Experimentally, SnS2 (P-3m1) has an ionisation energy of 6.54 eV.
Q: What does PBE0@PBE give for an ultrathin sheet of 2H-tin(IV) sulfide (P$\bar{3}$m1, no. 164) (3-layer slab)?
A: The ionization energy is 7.6 eV.

Task: estimate the vdW-DF-cx result for an ultrathin sheet of Hg2 I1 P1 (R3m, no. 160) (2-layer slab) (remark: doubtful: the k-points may have missed a band edge, or a crossing of bands).
Answer: ionization energy 3.6 eV

Task: estimate the DFT-PBE result for the (11$\bar{2}$0) surface of Al1 Ga2 Sb3 (P3m1, no. 156) (t$_{film}$ = 4.4 Å).
Answer: ionization energy 4.9 eV

Task: estimate the DFT-PBEsol result for the (100) surface of ordered PbSe$_{0.5}$Te$_{0.5}$ (C2/m, no. 12) (t$_{film}$ = 7.2 Å).
Answer: ionization energy 4.1 eV

Task: estimate the DFT (LDA) result for the (100) surface of ordered In$_{0.25}$Ga$_{0.25}$Al$_{0.5}$N (I$\bar{4}$, no. 82) (t$_{film}$ = 11.3 Å).
Answer: ionization energy 5.0 eV

Q: What does PW91 give for the (111) surface of Cs$_{2}$GeCl$_{6}$ (cesium hexachlorogermanate) (Fm$\bar{3}$m, no. 225) (t$_{film}$ = 17.7 Å)?
A: The ionization energy is 6.6 eV.

Task: estimate the DFT-PBEsol result for the (001) surface of orthorhombic barium chloride (t$_{film}$ = 14.0 Å).
Answer: ionization energy 6.6 eV

Q: What does DFT-PBE give for an ultrathin sheet of Se1 Te1 W1 (P6$_{3}$mc, no. 186) (3-layer slab) (remark: doubtful)?
A: The ionization energy is 5.3 eV.